Calculated properties

r2SCAN run on Ga₂HfNb (space group #38) finished: reflectance (λ = 450 nm) = 42 %, reflectance (λ = 550 nm) = 47 %, reflectance (λ = 633 nm) = 49 %, reflectance (λ = 650 nm) = 49 %
r2SCAN run on La6RuPt2 (space group P21/c) finished: average volume per atom = 31.3 A^3/atom
r2SCAN run on Ni₂ThZn (space group #166) finished: absolute value of the nuclear quadrupole coupling constant of nickel = 18.8 MHz, highest nuclear quadrupole resonance frequency of nickel = 9.40 MHz, principal component of the electric field gradient at the zinc site = 9.13 ×10²¹ V/m², electric field gradient asymmetry η at the zinc nucleus = 0.00, absolute value of the nuclear quadrupole coupling constant of zinc = 26.9 MHz, highest nuclear quadrupole resonance frequency of zinc = 8.08 MHz
r²SCAN+rVV10 run on NaLi4I5 (space group I4/mmm) finished: electron occupation of the 5p subshell per iodine atom = 5.7, iodine 5p band centre (filled states only, valence band top at zero) = -1.30 eV